Computed values

With r2SCAN, we obtain for Si8Ge3C3Sn2 (Pm) a mean distance from C to its nearest neighbour of 1.981 Å and a mean distance from Ge to its nearest neighbour of 2.324 Å.